Simulation summary

[TASK] Ge_2Si≡Ge• centre near the interface of SiO2 on relaxed Si0.25Ge0.75(001), 0.5 Å from interface 2 on the Si0.25Ge0.75 side (remark: one site in one model; shallow levels aren't counted): stable charge state at the VBM of Si0.25Ge0.75 = 0.00 e, stable charge q at the Si0.25Ge0.75 conduction-band edge Fermi level position = -1 e